{"compound": "Ag3AsO3", "space_group": "R3c", "system": "-0.75% biaxial strain in the (0001) plane", "method": "LDA", "mean electron mass [m_e]": 1.06}
{"compound": "intermetallic Ti₄Ru₅Al", "space_group": "P4/mmm", "method": "SevenNet-l3i5 (machine-learned potential)", "remark": "without LO-TO splitting", "top optical phonon [cm-1]": 401}
{"compound": "Sn₄Ta₄TeSe₃", "space_group": "I4mm", "system": "-2% equibiaxial strain in (001)", "method": "HSE06+D3(BJ)", "volume [Å³/atom]": 20.7}
{"compound": "CrPt2In", "space_group": "P4/mmm", "method": "LDA", "net moment [μB/atom]": 0.00}
{"compound": "intermetallic Ta₂NbMo₃", "space_group": "R3̄m", "method": "PBEsol", "energy of formation [eV/atom]": 0.04}
{"compound": "calcium zirconium oxide (Ca₄Zr₃O₁₀)", "space_group": "I4/mmm", "method": "rigid-ion Morse (force field)", "volume [Å³/atom]": 14.2}
{"compound": "indium metal (In)", "space_group": "I4/mmm", "method": "r2SCAN", "lattice constant a [Å]": 3.241, "lattice constant c [Å]": 5.007, "density [g/cm³]": 7.249, "mean distance to the nearest neighbour [Å]": 3.241, "shortest distance from In to its first shell of neighbours [Å]": 3.241, "longest distance from In to its first shell of neighbours [Å]": 3.394, "experiment": "a = 4.594 Å (A6, 293 K), density = 7.31 g/cm³ (face-centred tetragonal, 293 K)"}
{"compound": "V₂SiN₂S₂", "space_group": "P6̄m2", "method": "PET-MAD-S 1.6 (machine-learned potential)", "elastic constant C44 [GPa]": 137.5, "Poisson's ratio (Hill average)": 0.213, "longitudinal speed of sound in a polycrystal [km/s]": 9.131, "transverse speed of sound in a polycrystal [km/s]": 5.514, "elastic Debye temperature [K]": 804.5}
{"compound": "Cu₄Cd₃GeBi₄", "space_group": "P4̄3m", "method": "PBEsol+D3(BJ)", "remark": "doubtful: it includes the strain energy of another functional's geometry", "energy of formation [eV/atom]": 0.13}
{"compound": "sodium beryllium lead phosphide (Na₂BePbP₂)", "space_group": "P3m1", "method": "N12", "energy of formation [eV/atom]": -0.17}
{"compound": "C₄H₉N₅", "space_group": "C2/c", "method": "B3PW91", "calculated band gap [eV]": 7.30}
{"compound": "nickel silver selenide (Ni₄AgSe₈)", "space_group": "F4̄3m", "method": "HSE06", "density of states within about 0.4 eV of the Fermi level [states/eV per atom]": 0.412}
{"compound": "trirutile MgBi₂O₆", "system": "-1% equibiaxial strain in (001)", "method": "r2SCAN", "median energy of the optical transitions [eV]": 4.888, "energy relative to the unstrained cell [meV/atom]": 2.047, "mean in-plane stress, positive in tension [GPa]": -2.286}
{"compound": "TiSiO4", "space_group": "Cmmm", "method": "QSGW", "calculated band gap [eV]": 3.86}
{"compound": "RbKZnTe", "space_group": "F-43m", "method": "r2SCAN", "hole mass (harmonic mean over directions) [m_e]": 0.590, "shear modulus (Hill average) [GPa]": 8.63, "Young's modulus (Hill average) [GPa]": 21.71, "elastic constant C11 [GPa]": 22.91, "elastic constant C12 [GPa]": 10.97}
{"compound": "samarium iron carbide (SmFe₂C₂)", "space_group": "I4/mmm", "system": "+1.5% equibiaxial strain in (100)", "method": "PBEsol", "density of states within about 0.2 eV of the Fermi level [states/eV per atom]": 1.967, "spin polarisation near the Fermi level [%]": 70.82, "largest spin moment on one atom [μB]": 5.525, "energy relative to the unstrained cell [meV/atom]": 4.908, "mean in-plane stress, positive in tension [GPa]": 4.292}
{"compound": "RuO4", "space_group": "C2/c", "system": "at 3 GPa", "method": "HSE06+D3", "calculated band gap [eV]": 3.64}
{"compound": "intermetallic Ta₄RhFe₃", "space_group": "P4/mmm", "system": "+0.75% shear deformation between [100] and [001]", "method": "HSE06", "remark": "doubtful", "energy relative to the unstrained cell [meV/atom]": -2.470, "shear stress [GPa]": -1.407}
{"compound": "titanium niobium nitride (TiNbN)", "space_group": "P4/nmm", "system": "using the ZrNbN cell parameters", "method": "HSE06", "bulk modulus [GPa]": 126}
{"compound": "IrCu", "space_group": "Pm-3m", "method": "PET-OMat-S (machine-learned potential)", "volume [Å³/atom]": 13.2}
{"compound": "TiAlS3", "space_group": "Pnma", "method": "PBEsol", "net moment [μB/atom]": 0.20}
{"compound": "La2Li3AlGa4", "space_group": "P-4m2", "method": "HSE06", "calculated band gap [eV]": 0.00}
{"compound": "Ni", "space_group": "Fm-3m", "system": "+1.5% uniaxial strain along [111], other dimensions held", "method": "r2SCAN+SOC", "net moment [μB/atom]": 0.72, "experiment": "unstrained Ni (fcc, Fm-3m): saturation moment per atom = 0.606 μB (0 K)"}
{"compound": "LiIn₅S₄Se₄", "space_group": "P4̄2m", "system": "-2% strain applied along the [110] axis", "method": "HSE06", "calculated smallest direct gap [eV]": 2.075}
{"compound": "calcium chromium niobium oxide (Ca₂CrNbO₆)", "space_group": "C2/m", "method": "r2SCAN", "largest spin moment on one atom [μB]": 2.772}
{"compound": "copper cobalt tin selenide (CuCoSnSe₄)", "space_group": "Imma", "system": "+2% equibiaxial strain in (001)", "method": "PET-OMAD-S (machine-learned potential)", "volume [Å³/atom]": 20.7}
{"compound": "Hg₂Cd₄S₃Se₃", "space_group": "P3m1", "method": "HSE06", "calculated band gap [eV]": 0.97}
{"compound": "Ge4Sn2SeTe5", "space_group": "P3m1", "method": "MACE-MPA-0 (machine-learned potential)", "lowest optical phonon at the zone centre (negative if imaginary) [cm⁻¹]": 24.48}
{"compound": "TiAuNiGa", "space_group": "F-43m", "method": "LAK", "volume [Å³/atom]": 15.2}
{"compound": "lithium lutetium oxide (LiLuO₂)", "space_group": "I4₁/amd", "method": "r2SCAN", "mean electron mass [m_e]": 0.44}
{"compound": "intermetallic UCo₄Sn", "space_group": "F4̄3m", "method": "HSE06", "calculated band gap [eV]": 0.00}
{"compound": "NiIn5", "space_group": "I4/mcm", "method": "MACE-MPA-0 (machine-learned potential)", "lowest optical phonon at the zone centre (negative if imaginary) [cm⁻¹]": 39.63}